DFT results

Ga2PAs (space group R3m), on the lattice of In2PAs / DFT-PBE / frequency of the lowest Γ-point optical mode (negative values denote imaginary frequencies) 73.43 cm^-1